Simulation summary

Formula & Symmetry & Case & Functional & Density of states within about 0.4 eV of the Fermi energy [states/eV per atom] \\
\hline
MgY$_{3}$Pd$_{2}$CuAl$_{2}$ & Amm2, no. 38 & Cu$_{Pd}^{0}$ defect, supercell of 36 atoms & WC & 0.639 \\